Computed values

The initial uptake of (cyclopentadienyl)trimethoxohafnium with no inhibitor on Cu(111) (clean) vs. a-Ta₂O₅ (4.7 OH nm⁻²) (precursor gas at 10 Pa) was studied in transition-state theory on r2SCAN+rVV10 (no better than guessing on published processes) (remark: this method missed its lab check on sticking probabilities; first steps on ideal surfaces, not a film's selectivity; one patch of a glass that a learned potential made; the slab has a lower form; this approach missed its lab check on selectivity), where its orders of magnitude by which uptake on Cu(111) is faster than on Ta₂O₅ at 150 °C equals -1.2.